Q: What does DFT-r2SCAN give for PaGa3 in Pm-3m?
A: The density is 9.37 g/cc, the ΔE vs. competing phases is 18 meV/atom, the E<sub>coh</sub> is 4.11 eV per atom and the N(E<sub>F</sub>) is 1.14 per eV per atom.